DFT results

Within r²SCAN+rVV10, a tetragonal PbZr0.5Ti0.5O3(001) thin film (space group P4mm) with aluminum (001) top and bottom electrodes shorted together (16 cation planes thick, ending in (Zr,Ti)O2 below and PbO above, ordered alloy, fcc Al strained to fit the film, abrupt single-domain model, polarized toward the top interface) (remark: not checked against measurements; an electrode reconstructed; carriers spilled into the film in r2SCAN+rVV10, so barriers and fields reflect a pinned band edge, not the interface) is found to have an out-of-plane polarization in the film's middle as a share of the bulk's of 108 %. a shorted capacitor of wurtzite Al0.67Sc0.33N (0001) on W(110) and under Al(111) (8 cation planes thick, ordered alloy with zigzag chains of the rarer cation, bcc W and fcc Al strained to fit the film, abrupt single-domain model, polarized toward the top interface) was studied in r²SCAN+rVV10 (remark: not checked against measurements), where its out-of-plane polarization in the film's middle as a share of the bulk's equals 101 %. Within r²SCAN+rVV10, a shorted capacitor of polar (Pca21) Hf0.5Zr0.5O2 (001) on Ti-ended TiN(111) and under Ta(110) (8 cation planes thick, ordered alloy, rock-salt TiN and bcc Ta strained to fit the film, abrupt single-domain model, polarization counted from cubic fluorite, polarized toward the top interface) (remark: not checked against measurements) is found to have an out-of-plane polarization in the film's middle as a share of the bulk's of 111 %. Within r²SCAN+rVV10, a wurtzite-type ZnO(0001) capacitor with Zr-terminated ZrN(111) electrodes at zero bias (8 cation layers thick, rock-salt ZrN strained to match the film, single domain) (remark: not checked against measurements; an interface reacted; a band edge is near the Fermi level in r2SCAN+rVV10, so carriers may spill into the film) is found to have an out-of-plane polarization in the film's middle as a share of the bulk's of 99 %. Within r²SCAN+rVV10, a short-circuited Ru(0001)/HfO2(111)/Ru(0001) capacitor with a polar Pca2_1 film (6 cation planes thick, hcp Ru strained to fit the film, abrupt single-domain model, polarization counted from cubic fluorite, with 1 O removed for each outermost cation at its top interface, polarized toward the top interface) (remark: not checked against measurements) is found to have an out-of-plane polarization in the film's middle as a share of the bulk's of 85 %. a wurtzite-type Ga0.67Sc0.33N(0001) capacitor with Zr-terminated ZrN(111) electrodes at zero bias (monodomain film with 8 cation planes, chemically ordered with the minority cation in zigzag chains, lattice mismatch taken up by straining the rocksalt ZrN) was studied in r²SCAN+rVV10 (remark: not checked against measurements; an interface reacted; carriers spilled into the film in r2SCAN+rVV10, so barriers and fields reflect a pinned band edge, not the interface), where its out-of-plane polarization in the film's middle as a share of the bulk's equals 106 %.